First-principles data

| formula | symmetry | case | method | remark | result |
|---|---|---|---|---|---|
| barium calcium hafnium oxide BaCaHf2O6 | #123 | on the lattice of BaPbHf2O6 | DFT (PBE) | without LO-TO splitting | top zone-centre optical mode 766 1/cm |
| GaGe2Si | #1 | P1 order with 62% unlike pairs | DFT (PBE) | doubtful: it includes the strain energy of another functional's geometry | formation enthalpy 0.23 eV atom⁻¹ |
| Pt2WGa | Fm-3m | - | DFT (PBEsol) | - | lowest zone-center optical phonon frequency (negative if imaginary) 72.59 1/cm |
| scandium indium gallium nitride Sc3InGa2N6 | #156 | - | DFT (r2SCAN) | - | calculated E_gap 1.63 eV |
| lutetium yttrium iridium boride LuYIr6B4 | #191 | - | DFT (PBE) | - | volumetric mass density 14.98 g/cm3; average nearest-neighbor distance ⟨dNN⟩ 2.377 Å; length of lattice vector a 5.429 Å; c lattice constant 6.343 Å; average distance from the Y site to its 20 nearest neighbors 3.147 Å |
| yttrium scandium titanium oxide YScTi2O7 | #5 | +2% uniaxial strain along [100] | SevenNet-l3i5 (machine-learned potential) | - | strain energy 1.926 meV atom⁻¹; σ_uniaxial (tensile > 0) 2.135 GPa |
| lanthanum gallium oxide | #74 | +0.75% uniaxial strain along [001] | DFT (PBE) | - | strain energy 0.470 meV atom⁻¹; σ_uniaxial (tensile > 0) 1.798 GPa |
| Ge2N2O | Cmc21 | - | LAK | - | calculated minimum direct energy gap 3.402 eV |
| BaAgVF6 | P-31c | - | PBE+U | - | length of lattice vector a 5.944 Å; c lattice constant 10.60 Å |
| IPPbSr | #25 | - | PBE+D3(BJ) | - | volumetric mass density 4.349 g/cm3; average nearest-neighbor distance ⟨dNN⟩ 2.880 Å; length of lattice vector a 4.248 Å; lattice parameter b 4.825 Å; c lattice constant 8.431 Å; average distance from the P site to its 4 nearest neighbors 2.814 Å |
| lead zirconate titanate 50/50 | #160 | - | DFT (r2SCAN) | doubtful: it includes the strain energy of another functional's geometry | formation enthalpy -2.68 eV atom⁻¹ |
| InSb3Te6 | - | sheet | DFT (PBEsol) | doubtful | calculated minimum direct energy gap 0.806 eV |